{"formula": "hydroxylated (101) face of α-cristobalite SiO2 with 4.9 OH nm⁻² present as single silanols", "case": "band of the Si-O stretch of OH bonded to Si (mixed with the motion of the slab's own bonds; bend of CH bonded to two C and Ir; one mode per cell) at the reacting site after the step O-H* + Ir(MeCp)(chd) → O-Ir(chd)* + MeCpH (chd = 1,3-cyclohexadiene), 1.6 nm² supercell", "xc": "GGA-PBEsol", "remark": "not checked against measurements; the product may have lower forms; rough, from few k-points", "infrared intensity (per cell, summed over both in-plane directions) [km/mol]": 120}
{"formula": "(0001)-oriented β-Si3N4 with 6.0 NH2 and 6.0 NH surface species per nm²", "case": "band of the skeletal bend at CH bonded to two C and Ru (mixed with the bend of CH bonded to two C and Ru; skeletal bend at Ru bonded to five C and N; the higher in wavenumber of 2 such; 2 modes per cell) at the reacting site after the step N-H* + RuCp2 → N-Ru(C5H5)* + CpH, 1.5 nm² supercell", "xc": "rev-vdW-DF2", "remark": "not checked against measurements; the product may have lower forms", "infrared intensity (per cell, field normal to the surface) [km/mol]": 0.2}